crystal, space group, case, method, remark, result
Bi3Ga5O12, Ia-3d, -, r²SCAN, -, Bi RMS displacement per axis at 0 K 0.034 Å; Ga RMS displacement per axis at 0 K 0.036 Å; O RMS displacement per axis at 0 K 0.056 Å
ordered Mg0.25Cd0.25Zn0.5O, I-42m, -, r²SCAN, signs depend on the cell's orientation, piezoelectric constant d14 15.6 pC/N; piezoelectric constant d36 14.1 pC/N
Br6FeIr, P-31c, -, r²SCAN+U+rVV10, -, average on-site IFC (Fe) 111 N/m; average on-site IFC (Ir) 308 N/m; average on-site IFC (Br) 98 N/m
AgBaBiS3, P21/m, -, r²SCAN+rVV10, -, vibrational contribution to the free energy at 50 K 24 meV per atom; vibrational contribution to the free energy at 100 K 18 meV per atom; vibrational contribution to the free energy at 200 K -7 meV per atom; vibrational contribution to the free energy at 298 K -44 meV per atom; vibrational contribution to the free energy at 600 K -199 meV per atom; vibrational contribution to the free energy at 1000 K -464 meV per atom
Na2Mg2AsP, P4mm, -, r²SCAN, -, Na RMS displacement per axis at 0 K 0.083 Å; Mg RMS displacement per axis at 0 K 0.057 Å; As RMS displacement per axis at 0 K 0.044 Å; P RMS displacement per axis at 0 K 0.054 Å
CrPS3Se, C2/m, -, r²SCAN+rVV10, -, ΔEf -0.58 eV per atom
N5Si3Y, P212121, for T = 600 K, r²SCAN, -, median mean free path Λ of thermal energy carriers 10 nm; median group velocity of heat-carrying phonons 3.4 km s⁻¹; thermal-conductivity-weighted median phonon lifetime 3.4 ps
ordered BaZr0.75Ti0.25O3, P4/mmm, mobile electrons, r²SCAN+SOC, -, peak relaxation-time-normalized power factor at 300 K 3.5 ×10¹⁰ W/(m K² s); peak relaxation-time-normalized power factor at 600 K 6.7 ×10¹⁰ W/(m K² s); peak relaxation-time-normalized power factor at 900 K 9.5 ×10¹⁰ W/(m K² s)
BeSe2Zn, Pna21, for T = 300 K, r²SCAN, -, median mean free path Λ of thermal energy carriers 170 nm; median group velocity of heat-carrying phonons 2.5 km s⁻¹; thermal-conductivity-weighted median phonon lifetime 61 ps
cubic antiperovskite NSbSr3, -, mobile electrons, r²SCAN+SOC, "The undoped crystal's own electrons and holes change the coefficient by 10 μV/K or more up to 10¹⁸ per cm³ at 600 K and up to 10¹⁹ at 900 K, and the second set's often at heavier doping and lower temperature too. Those values hang on the gap, and on giving electrons and holes the same relaxation time. r2SCAN usually makes a gap too narrow. HSE06 gives these bands a gap of 0.86 eV", peak relaxation-time-normalized power factor at 300 K 4.8 ×10¹⁰ W/(m K² s); peak relaxation-time-normalized power factor at 600 K 13 ×10¹⁰ W/(m K² s); peak relaxation-time-normalized power factor at 900 K 24 ×10¹⁰ W/(m K² s)
Br8K6Sn, R-3, -, r²SCAN+rVV10, -, potassium phonon band centre 106 1/cm; tin phonon band centre 89 1/cm; bromine phonon band centre 78 1/cm
B12CaH12, C2/c, holes, r²SCAN+SOC, "The holes are so heavy that they may hop rather than move in bands, which the calculation assumes", thermopower at 900 K for a doping level of 1e+18 cm⁻³ 867 uV/K; thermopower at 900 K for a doping level of 1e+19 cm⁻³ 669 uV/K; thermopower at 900 K for a doping level of 1e+20 cm⁻³ 470 uV/K; thermopower at 900 K for a doping level of 1e+21 cm⁻³ 274 uV/K